Simulation summary

Within DD-PBE0, interstitial O in amorphous InGaZnO4 (at a site where it rests at charge 0 as a peroxide ion, with O bonded to Ga at 2.04 Å, Zn at 2.16 Å, In at 2.27 Å, and O bonded to Ga at 2.06 Å, Ga at 2.15 Å, In at 2.42 Å) (remark: a learned potential made the glass; not checked against measurements, and a related check on crystals missed; one site in one model) is found to have a (0/-2) transition level below the conduction band of 1.23 eV and a (0/-2) transition level above the valence band of 2.30 eV.